Task: estimate the r2SCAN+rVV10 result for Ga2GeTe (space group I-42d).
Answer: V/N 26.2 A^3/atom

Q: What does r2SCAN+rVV10 give for InSiTe3 (space group C2/m)?
A: The elastic stiffness C44 is 6.9 GPa, the elastic stiffness C55 is 6.3 GPa, the elastic stiffness C66 is 28.0 GPa, the elastic stiffness C15 is 2.4 GPa, the elastic stiffness C25 is -2.3 GPa and the elastic stiffness C35 is -0.1 GPa.

Task: estimate the DFT (r2SCAN) result for PtRhLaCa (space group Amm2, #38).
Answer: unscreened Drude plasma frequency ħω_p 1.67 eV, lowest unscreened intraband plasma energy over electric-field directions 1.20 eV, energy of the lowest-lying plasmon 10.96 eV, solar-weighted absorptance of an optically thick sample 45 %, T_vis of a 10 nm film 22 % and width of the energy range where the principal components of Re ε differ in sign 0.00 eV

Task: estimate the DFT (r2SCAN) result for AlSr2Si2 (space group C2/m, #12).
Answer: ε_2 at 3 eV excluding the intraband (Drude) term 12 and ε_2 at 5 eV excluding the intraband (Drude) term 6.8